Calculated properties

Calculations on Ge2SeTe (space group P21/m) (+3.6% shear strain between [010] and [100]) with r2SCAN+rVV10 yield a strain energy per atom of 5.371 meV per atom and a σ$_{shear}$ of 1.841 GPa.

Calculations on Si4Ge3Sn (space group Cm) (+2.4% uniaxial strain along [010]) with PBE yield a theoretical lowest direct band-gap energy E$_{dir}$ of 0.154 eV.

With PBE+U, we obtain for NaV$_4$Mn$_3$O$_{12}$ (space group #2) an a-axis lattice constant of 6.477 angstrom, a lattice parameter b of 6.477 angstrom and a lattice parameter c of 6.480 angstrom.

With LDA, we obtain for wurtzite gallium phosphide (space group #186) a lowest zone-center optical phonon frequency (negative if imaginary) of 73.27 cm^-1.

Calculations on CdGe$_2$SiTe$_5$ (space group #156) ((0001) plane strained biaxially by -2.4%) with rev-vdW-DF2 yield a cell volume per atom of 26.9 Å^3/atom.

Calculations on ordered Ge$_{0.3}$Si$_{0.7}$ (space group #160) ((010) plane strained biaxially by -1.6%) with PET-OMAD-S (machine-learned potential) yield a cell volume per atom of 20.3 Å^3/atom.

With vdW-DF2, we obtain for In$_2$ScAlN$_4$ (space group #8) a reciprocal of the direction-averaged inverse hole effective mass of 1.367 m0.

With MACE-MPA-0 (machine-learned potential), we obtain for SrCaTi$_2$O$_6$ (space group #121) ((001) plane strained biaxially by -2.4%) a cell volume per atom of 11.5 Å^3/atom.